DFT results

Compound	System	Method	Remark	Result
product complex of the gas-phase reaction Al(CH3CH(CH3)O)(CH3)2 + SiCl(OSiH3)3 → Al(CH3CH(CH3)O)(CH3)Cl + Si(CH3)(OSiH3)3	singlet; second reactant: a molecular model of a chloride; surface modeled: silica	ωB97X-D3(BJ)	-	Si–C separation for the bond created by the reaction 1.84 Å; Mayer bond order of the new Si–C bond made by the reaction 1.23
first transition state in the aqueous cleavage of the Si-C bond of Si(OH)3-CH2SiH3 (a cluster model of SiC or SiCO) by water	6 further explicit waters, in pure water, associative path; at this point: Si-O forms	B3LYP-D4/C-PCM	-	r(Si–C_leaving) 1.857 Å; imaginary frequency (absolute value) 103 cm^-1; silicon–oxygen separation along the forming bond 2.379 Å; bond angle between the attacking and departing groups 83 °
transition state of the gas-phase reaction CoCp(CO)2 + Si(OCH3)(OSiH3)3 → Co(CH3O)(CO)2 + Si(OSiH3)3(cyclo[CHCHCHCHCH])	singlet path, step 1 of 2; second reactant: a molecular model of a methoxy group; surface modeled: silica	ωB97X-D3(BJ)	-	Si–C separation for the bond created by the reaction 2.10 Å; Mayer bond order of the new Si–C bond made by the reaction 0.69
the transition state of the gas-phase ligand exchange Pt(CH3)2(cod) + SiH2Cl2 → PtH(CH3)(cod) + SiHCl2CH3	singlet path, step 1 of 2; cod: 1,5-cyclooctadiene	ωB97X-D3(BJ)	-	Si–C separation for the bond created by the reaction 3.00 Å; Mayer bond order of the new Si–C bond made by the reaction 0.07
gas-phase conversion of Si(CH3)4 to SiI(CH3)3 via protonolysis by HI with release of CH4	-	ωB97X-D3(BJ)	-	Si–C interatomic distance for the bond that reacts in the first reactant 1.88 Å; Mayer bond order of the reacting Si-C bond in the first reactant 1.12; Hirshfeld atomic charge on silicon in reactant 1 0.39 e; length of the reacting H–I bond in the second reactant 1.61 Å; Mayer bond order (MBO) of the reactive H–I bond in the second reactant 0.99
transition state for gas-phase ligand exchange between WH2(CH3)4 and SiH4 to give WH3(CH3)3 and SiH3CH3	via the spin-singlet route	ωB97X-D3(BJ)	-	interatomic distance R(Si-C) of the incipient bond 2.03 Å; Mayer bond index for the forming Si-C bond 0.79
the reactant complex of the gas-phase reaction CoCp2 + Si(OCH3)(OSiH3)3 → Co(CH3O)Cp + Si(OSiH3)3(cyclo[CHCHCHCHCH])	doublet; second reactant: a molecular model of a methoxy group; surface modeled: silica	ωB97X-D3(BJ)	-	Si–C separation for the bond created by the reaction 3.90 Å; Mayer bond order of the new Si–C bond made by the reaction 0.00
the second transition state in the aqueous cleavage of the Si-C bond of Si(OH)3-CH3 (a cluster model of a low-k organosilicate) by OH⁻	2 further explicit waters, etchant at 1 mol/L, associative path; at this point: Si-C breaks and H transfer	B3LYP-D4/C-PCM	-	r(Si–C_leaving) 2.760 Å; imaginary frequency (absolute value) 324 cm^-1
first transition state in the aqueous cleavage of the Si-C bond of Si(OH)3-CH3 (a cluster model of a low-k organosilicate) by acid hydrolysis with H3O⁺	4 further explicit waters, etchant at 1 mol/L, dissociative path; at this point: Si-C breaks and H transfer	B3LYP-D4/C-PCM	a structure keeps a stray imaginary mode	r(Si–C_leaving) 1.998 Å; imaginary frequency (absolute value) 746 cm^-1
second transition-state structure for H3PO4 cleavage of the Si-C bond in water for the organosilicate low-k dielectric cluster Si(OH)2F-CH3	3 further explicit waters, etchant at 1 mol/L, associative path; at this point: Si-C breaks and 2 H transfers	B3LYP-D4/C-PCM	-	r(Si–C_leaving) 2.035 Å; imaginary frequency (absolute value) 1134 cm^-1
transition state of the gas-phase ligand exchange SiH2(CH3)2 + SiH4 → SiH3CH3 + SiH3CH3	via the spin-singlet route	ωB97X-D3(BJ)	-	interatomic distance R(Si-C) of the incipient bond 2.11 Å; Mayer bond index for the forming Si-C bond 0.60
second transition state in the aqueous cleavage of the Si-C bond of SiF3-CH2CH2SiH3 (a cluster model of SiC or SiCO) by F⁻	3 further explicit waters, etchant at 1 mol/L, associative path; at this point: Si-C breaks and H transfer	B3LYP-D4/C-PCM	-	r(Si–C_leaving) 2.189 Å; imaginary frequency (absolute value) 1506 cm^-1
the second transition state in the aqueous cleavage of the Si-C bond of Si(OH)3-CH2SiH3 (a cluster model of SiC or SiCO) by HF	6 further explicit waters, etchant at 1 mol/L, dissociative path; at this point: Si-C breaks and 2 H transfers	B3LYP-D4/C-PCM	-	r(Si–C_leaving) 2.185 Å; imaginary frequency (absolute value) 624 cm^-1
the first transition state in the aqueous cleavage of the Si-C bond of SiF3-CH=CH2 (a cluster model of a low-k film, as made or after a plasma) by water	3 further explicit waters, in pure water, associative path; at this point: Si-O forms	B3LYP-D4/C-PCM	-	r(Si–C_leaving) 1.836 Å; imaginary frequency (absolute value) 108 cm^-1; silicon–oxygen separation along the forming bond 2.300 Å; bond angle between the attacking and departing groups 83 °